Computed values

formula; space group; case; theory; remark; specific surface energy [J/m^2]
ZnTi4N3; P6_3/mmc; (10-10) surface; r2SCAN; -; 1.8
PbZrO3; I4/m; (120) surface; r2SCAN; -; 0.4
CsAlO2; Fd-3m; (331) surface; r2SCAN+rVV10; -; 1.3
InSn2As; I-42d; (114) surface; r2SCAN+rVV10; -; 0.7
Sr16ScRh7Ta8O48; I4/m; (101) surface; r2SCAN; may be polar; 1.8
Na3W2N5; I4_1; (121) surface; r2SCAN; may be polar; 1.1
pyrochlore Lu2Sn2O7; -; (331) surface; r2SCAN+rVV10; may be polar; 1.7
Ga2GeO5; Pnnm; (110) surface; r2SCAN; -; 0.6